Relaxed structures from a DFT study of vanadium (V, which isn't a vacancy) on Al's site in Al2SbAs (P-4m2)

They can include metastable forms and reference structures, such as a clean host or a free molecule. Learned potentials proposed many of the starting structures, and made any amorphous part.

A periodic cell (Al23As12Sb12V, charge +2, net moment 2 μB), relaxed in HSE06:
48
Lattice="-4.1789 -8.3578 -5.9181 4.1789 -8.3578 5.9181 -8.3578 4.1789 5.9181" pbc="T T T"
As -6.333 -6.298 -2.983
Al -2.121 -12.553 -1.592
Al -6.251 -8.395 -1.614
Al -2.097 -8.366 -1.58
Al -6.24 -4.181 -1.623
Al -2.089 -4.149 -1.573
Sb -0.013 -16.634 0.029
Sb -4.189 -8.352 -0.008
Sb -8.348 -4.197 -0.035
Sb -4.186 -4.189 -0.006
Sb 0.001 -4.145 0.009
Al -0.007 -10.472 1.628
Al -4.176 -10.442 1.564
Al -8.353 -6.284 1.634
Al -4.171 -6.273 1.575
Al -0.004 -6.266 1.582
Al -8.302 -2.089 1.611
Al -4.171 -2.1 1.57
Al 0.008 -2.06 1.631
V 0 -14.606 1.728
As -2.109 -10.457 2.945
As -6.259 -10.445 2.935
As -6.255 -6.275 2.947
As -2.09 -6.28 2.936
As -2.097 -2.107 2.943
As 2.088 -10.433 2.971
As -10.433 -6.267 2.977
As 2.082 -6.266 2.956
As -10.389 -2.066 2.962
As -6.237 -2.091 2.96
Al -6.271 -12.507 4.313
Al -6.254 -8.366 4.295
Al -2.057 -8.361 4.292
Al 2.054 -8.337 4.326
Al -6.287 -4.187 4.308
Al -2.06 -4.195 4.29
Al -6.292 0.002 4.316
Sb -8.34 -8.419 5.92
Sb -0.014 -8.364 5.929
Sb -4.161 -8.345 5.878
Sb -8.357 -4.205 5.915
Sb -4.17 -4.178 5.865
Sb -0.012 -4.174 5.922
Sb -4.178 -0.009 5.876
Al -4.193 -6.255 7.549
Al -0.065 -6.262 7.479
Al -4.186 -2.098 7.547
As -2.111 -6.254 8.891

A periodic cell (Al23As12Sb12V, charge -2, net moment 4 μB), relaxed in HSE06:
48
Lattice="-4.1789 -8.3578 -5.9181 4.1789 -8.3578 5.9181 -8.3578 4.1789 5.9181" pbc="T T T"
V -4.171 -6.265 -4.091
As -2.087 -10.42 -2.956
As -6.439 -6.273 -2.954
Al -2.05 -12.523 -1.61
Al -6.304 -8.333 -1.613
Al -2.04 -8.327 -1.601
Al -6.321 -4.205 -1.618
Al -2.051 -4.201 -1.601
Sb -0.019 -16.617 0.004
Sb -0.002 -12.634 -0.002
Sb -8.363 -8.359 0.027
Sb -4.176 -8.345 -0.036
Sb -8.383 -4.161 0.008
Sb -4.184 -4.186 -0.043
Sb 0.015 -4.157 0.032
Al -0.008 -10.523 1.554
Al -4.192 -10.446 1.563
Al -8.36 -6.25 1.602
Al -4.178 -6.26 1.57
Al 0.013 -6.269 1.593
Al -8.272 -2.085 1.607
Al -4.136 -2.095 1.567
Al 0.025 -2.013 1.56
As -2.102 -10.463 2.933
As -6.267 -10.448 2.949
As -6.255 -6.261 2.949
As -2.089 -6.269 2.944
As -2.062 -2.079 2.946
As 2.058 -10.476 2.951
As 2.085 -6.278 2.969
As -10.275 -2.085 2.992
As -6.191 -2.088 2.959
Al -6.316 -12.538 4.326
Al -6.303 -8.355 4.316
Al -2.098 -8.372 4.296
Al 2.114 -8.386 4.313
Al -6.257 -4.177 4.314
Al -2.083 -4.171 4.302
Al -6.264 0.001 4.324
Sb -4.183 -8.368 5.901
Sb -0.004 -8.358 5.893
Sb -8.333 -4.2 5.946
Sb -4.169 -4.18 5.92
Sb 0.009 -4.188 5.895
Al -4.224 -6.283 7.505
Al -0.099 -6.276 7.504
Al -4.192 -2.093 7.527
As -2.156 -6.276 8.877

A periodic cell (Al23As12Sb12V, charge +1, net moment 3 μB), relaxed in DD-RSH-CAM:
48
Lattice="-4.1789 -8.3578 -5.9181 4.1789 -8.3578 5.9181 -8.3578 4.1789 5.9181" pbc="T T T"
As -6.349 -6.272 -2.955
As -2.084 -10.437 -2.948
Al -2.088 -12.532 -1.598
Al -6.277 -8.365 -1.611
Al -2.06 -8.354 -1.582
Al -6.279 -4.181 -1.609
Al -2.064 -4.179 -1.582
Sb -4.185 -8.355 -0.026
Sb -8.36 -4.173 -0.018
Sb -4.184 -4.184 -0.024
Sb 0.01 -4.169 0.018
Al -0.003 -10.465 1.6
Al -4.182 -10.442 1.584
Al -8.361 -6.269 1.62
Al -4.177 -6.271 1.583
Al 0.007 -6.268 1.592
Al -8.323 -2.08 1.629
Al -4.166 -2.098 1.586
Al 0.016 -2.07 1.598
V -0.002 -14.621 1.663
As -2.103 -10.455 2.946
As -6.263 -10.448 2.947
As -6.259 -6.269 2.946
As -2.091 -6.271 2.939
As -2.085 -2.089 2.942
As 2.077 -10.455 2.967
As 2.085 -6.268 2.972
As -10.376 -2.089 2.988
As -6.235 -2.092 2.958
Al -6.28 -12.532 4.314
Al -6.275 -8.358 4.309
Al -2.079 -8.359 4.295
Al 2.088 -8.361 4.32
Al -6.28 -4.184 4.317
Al -2.077 -4.181 4.294
Al -6.283 0 4.322
Sb -8.358 -12.523 5.91
Sb -8.352 -8.364 5.905
Sb -4.171 -8.355 5.884
Sb -0.009 -8.36 5.907
Sb -8.344 -4.19 5.935
Sb -4.17 -4.178 5.881
Sb -0.009 -4.182 5.906
Sb -4.18 -0.007 5.897
Al -4.203 -6.266 7.535
Al -0.048 -6.27 7.516
Al -4.188 -2.098 7.541
As -2.114 -6.268 8.874

A periodic cell (Al23As12Sb12V, net moment 2 μB), relaxed in DD-RSH-CAM with forces of up to 0.11 eV/Å left:
48
Lattice="-4.1789 -8.3578 -5.9181 4.1789 -8.3578 5.9181 -8.3578 4.1789 5.9181" pbc="T T T"
As -6.344 -6.269 -2.949
Al -2.091 -12.534 -1.603
Al -6.289 -8.362 -1.602
Al -2.071 -8.357 -1.585
Al -6.293 -4.179 -1.601
Al -2.072 -4.175 -1.585
Sb -4.185 -8.357 -0.016
Sb -8.364 -4.173 0.01
Sb -4.185 -4.181 -0.018
Sb 0.011 -4.166 0.016
Al -0.002 -10.469 1.601
Al -4.185 -10.445 1.577
Al -8.359 -6.269 1.592
Al -4.177 -6.268 1.576
Al 0.006 -6.268 1.595
Al -8.322 -2.083 1.596
Al -4.171 -2.094 1.578
Al 0.01 -2.066 1.603
V 0.001 -14.623 1.667
As -6.269 -10.447 2.949
As -6.263 -6.269 2.947
As -2.089 -6.271 2.947
As -2.099 -10.451 2.95
As 2.086 -10.455 2.961
As -10.44 -6.26 2.966
As 2.089 -6.271 2.968
As -10.373 -2.088 2.985
As -6.242 -2.092 2.962
As -2.088 -2.09 2.951
Al -6.262 -12.535 4.306
Al -6.258 -8.357 4.304
Al -2.094 -8.36 4.306
Al 2.087 -8.364 4.315
Al -6.266 -4.184 4.315
Al -2.093 -4.18 4.305
Al -6.266 0 4.319
Sb -8.351 -12.524 5.901
Sb -8.349 -8.368 5.897
Sb -4.174 -8.355 5.915
Sb -0.005 -8.359 5.907
Sb -8.346 -4.191 5.933
Sb -4.176 -4.178 5.913
Sb -0.007 -4.181 5.909
Sb -4.182 -0.006 5.928
Al -4.196 -6.266 7.504
Al -0.046 -6.27 7.501
Al -4.187 -2.095 7.512
As -2.115 -6.27 8.874

A periodic cell (Al23As12Sb12V, charge -1, net moment 3 μB), relaxed in DD-RSH-CAM with forces of up to 0.13 eV/Å left:
48
Lattice="-4.1789 -8.3578 -5.9181 4.1789 -8.3578 5.9181 -8.3578 4.1789 5.9181" pbc="T T T"
V -4.162 -6.263 -4.054
As -6.485 -6.274 -2.963
Al -2.056 -12.522 -1.59
Al -6.323 -8.343 -1.623
Al -2.023 -8.341 -1.593
Al -6.337 -4.201 -1.628
Al -2.032 -4.194 -1.595
Sb -4.184 -8.347 -0.058
Sb -4.188 -4.191 -0.066
Sb -0.009 -16.643 0.012
Sb 0 -12.601 0.006
Sb -8.36 -8.367 0.031
Sb -8.375 -4.166 0.013
Al -4.13 -2.101 1.546
Al -0.011 -10.502 1.559
Al -4.203 -10.439 1.554
Al -8.355 -6.258 1.601
Al -4.18 -6.264 1.551
Al 0.013 -6.27 1.598
Al -8.235 -2.08 1.595
Al 0.034 -2.034 1.556
As -2.113 -10.455 2.926
As -6.249 -6.268 2.945
As -2.095 -6.268 2.935
As -2.062 -2.086 2.93
As 2.055 -10.464 2.962
As -6.269 -10.443 2.955
As -10.439 -6.252 2.966
As 2.081 -6.275 2.984
As -10.217 -2.088 3.001
As -6.17 -2.092 2.958
Al -6.309 -12.535 4.335
Al -6.299 -8.351 4.329
Al -2.105 -8.367 4.288
Al 2.113 -8.379 4.333
Al -6.256 -4.183 4.314
Al -2.096 -4.17 4.293
Al -6.26 -0.001 4.325
Sb -4.179 -8.357 5.905
Sb -0.016 -8.357 5.888
Sb -4.173 -4.179 5.92
Sb -0.009 -4.183 5.89
Sb -8.325 -4.194 5.95
Sb -8.333 0.01 5.951
Al -4.231 -6.274 7.51
Al -0.133 -6.271 7.49
Al -4.196 -2.098 7.532
As -2.167 -6.271 8.886

A periodic cell (Al23As12Sb12V, charge +2), relaxed in DD-RSH-CAM:
48
Lattice="-4.1789 -8.3578 -5.9181 4.1789 -8.3578 5.9181 -8.3578 4.1789 5.9181" pbc="T T T"
As -6.275 -6.268 -3.019
Al -2.137 -12.573 -1.604
Al -6.254 -8.396 -1.608
Al -2.116 -8.39 -1.587
Al -6.249 -4.152 -1.608
Al -2.118 -4.141 -1.589
Sb 0.017 -12.636 0.049
Sb -4.191 -8.352 -0.001
Sb -8.348 -4.206 -0.011
Sb -4.19 -4.198 0.007
Sb 0.015 -16.604 0.055
Al -8.294 -2.094 1.54
Al -4.179 -10.438 1.58
Al -8.345 -6.292 1.579
Al -4.186 -6.283 1.606
Al -0.009 -6.266 1.592
Al -4.191 -2.104 1.585
V 0.005 -14.623 1.733
Al 0 -10.455 1.682
Al 0.003 -2.079 1.68
As -6.277 -10.441 2.928
As -2.087 -6.273 2.946
As -10.425 -2.091 2.912
As -2.109 -10.437 2.964
As -10.41 -6.288 2.974
As -6.286 -6.289 2.968
As -6.267 -2.098 2.966
As -2.107 -2.104 2.954
Al -6.218 -12.501 4.282
Al -6.212 -8.387 4.295
Al -2.09 -8.344 4.31
Al 2.043 -8.314 4.313
Al -6.261 -4.193 4.307
Al -2.097 -4.194 4.306
Al -6.263 -0.001 4.305
Sb -0.016 -8.368 5.928
Sb -4.164 -8.34 5.925
Sb -8.36 -4.216 5.9
Sb -4.178 -4.177 5.901
Sb -0.019 -4.165 5.918
Sb -8.36 0.038 5.899
Sb -4.172 0.005 5.889
Al -0.072 -6.26 7.471
Al -4.178 -6.245 7.495
Al -4.175 -2.088 7.47
As -6.255 -2.083 8.849
As -2.116 -6.254 8.895
As -6.237 -6.241 8.897

A periodic cell (Al23As12Sb12V, charge +2, net moment 2 μB), relaxed in DD-RSH-CAM with forces of up to 0.13 eV/Å left:
48
Lattice="-4.1789 -8.3578 -5.9181 4.1789 -8.3578 5.9181 -8.3578 4.1789 5.9181" pbc="T T T"
As -6.35 -6.271 -2.94
Al -2.11 -12.539 -1.615
Al -6.286 -8.366 -1.597
Al -2.078 -8.354 -1.594
Al -6.288 -4.18 -1.593
Al -2.081 -4.177 -1.594
Sb -4.186 -8.353 -0.028
Sb -8.364 -4.169 -0.005
Sb -4.184 -4.188 -0.025
Al -0.007 -10.461 1.65
Al -4.177 -10.441 1.593
Al -8.357 -6.269 1.608
Al -4.179 -6.273 1.598
Al -0.004 -6.268 1.622
Al -8.317 -2.078 1.623
Al -4.167 -2.099 1.597
Al 0.009 -2.075 1.65
V -0.007 -14.62 1.7
As -6.264 -10.449 2.933
As -6.266 -6.272 2.943
As -2.096 -6.271 2.949
As -2.107 -10.455 2.962
As 2.088 -10.453 2.962
As -10.434 -6.259 2.966
As -10.371 -2.088 2.982
As -6.236 -2.09 2.956
As -2.093 -2.088 2.956
Al -6.245 -12.528 4.294
Al -6.24 -8.366 4.292
Al -2.087 -8.356 4.308
Al 2.067 -8.354 4.304
Al -6.258 -4.187 4.304
Al -2.086 -4.182 4.305
Al -6.26 0.003 4.309
Sb -4.171 -8.357 5.896
Sb -0.01 -8.357 5.909
Sb -8.347 -8.34 5.871
Sb -8.344 -4.2 5.902
Sb -4.173 -4.181 5.886
Sb -0.01 -4.183 5.904
Sb -8.348 0.019 5.903
Sb -4.184 -0.006 5.904
Al -4.197 -6.264 7.521
Al -0.045 -6.267 7.531
Al -4.183 -2.1 7.524
As -2.118 -6.268 8.868
As -6.27 -2.089 8.873
Sb -4.172 -4.19 11.793

A periodic cell (Al23As12Sb12V, charge -2, net moment 4 μB), relaxed in DD-RSH-CAM with forces of up to 0.12 eV/Å left:
48
Lattice="-4.1789 -8.3578 -5.9181 4.1789 -8.3578 5.9181 -8.3578 4.1789 5.9181" pbc="T T T"
V -4.171 -6.264 -4.078
As -2.09 -10.421 -2.96
As -6.472 -6.272 -2.939
Al -2.059 -12.52 -1.613
Al -6.316 -8.339 -1.606
Al -2.031 -8.336 -1.593
Al -6.33 -4.198 -1.612
Al -2.041 -4.194 -1.594
Sb -0.015 -16.649 -0.011
Sb -8.368 -8.362 0.033
Sb -4.178 -8.346 -0.039
Sb -8.386 -4.163 0.013
Sb -4.185 -4.187 -0.045
Sb 0.023 -4.166 0.032
Al -0.008 -10.508 1.554
Al -4.191 -10.444 1.564
Al -8.361 -6.253 1.604
Al -4.178 -6.262 1.57
Al 0.012 -6.269 1.6
Al -8.255 -2.081 1.603
Al -4.136 -2.095 1.567
Al 0.022 -2.029 1.56
As -2.101 -10.462 2.932
As 2.06 -10.474 2.949
As -6.265 -10.446 2.947
As -6.254 -6.262 2.945
As -2.092 -6.269 2.944
As -2.065 -2.079 2.947
As 2.085 -6.278 2.97
As -10.241 -2.086 3.009
As -6.186 -2.09 2.965
Al -6.308 -12.538 4.318
Al -6.294 -8.351 4.309
Al -2.098 -8.372 4.291
Al 2.108 -8.387 4.309
Al -6.255 -4.181 4.311
Al -2.087 -4.172 4.298
Al -6.262 0.002 4.321
Sb -8.358 -8.422 5.9
Sb -4.18 -8.365 5.9
Sb -0.008 -8.361 5.893
Sb -8.325 -4.192 5.947
Sb -4.169 -4.179 5.918
Sb 0.003 -4.183 5.894
Al -4.224 -6.28 7.503
Al -0.114 -6.274 7.496
Al -4.191 -2.097 7.529
As -2.159 -6.275 8.877
